DFT results

rev-vdW-DF2 run on subsurface P_i in TaSi2(10-12) (Si termination), P coverage of 1.0 atoms/nm², most favorable site 2.15 to 4.3 Å beneath the surface (remark: metastable, as a structure with a displaced host atom lies over 1 eV lower) finished: ν_min(P) (lowest of 3 modes, fixed host) = 243 cm⁻¹, P local vibrational mode (LVM) frequency, middle of three, host frozen = 353 cm⁻¹, P vib. freq. (fixed host, max. of 3 modes) = 533 cm⁻¹